{"formula": "bond scission of adsorbed CO₂ that gives CO* and O* on molybdenum (321)", "xc": "optB88-vdW//rev-vdW-DF2", "remark": "not checked against measurements", "reaction energy for separately adsorbed reactants and products [eV]": -1.20}